Simulation summary

Calculations on the undissociated screw dislocation in elemental silicon (space group Fd-3m) (slip vector 1/2⟨110⟩, dislocation line ∥ ⟨110⟩, minimum-energy core of those found, 19 Å between the two cores of the dipole) with dielectric-dependent r²SCAN hybrid on r²SCAN geometries (remark: not checked against measurements; a split core, whose energy depends on the cell; the lowest core is split in two, so its energy depends on the cell) yield a total dislocation energy per unit length, core plus elastic of 0.872 eV/Å.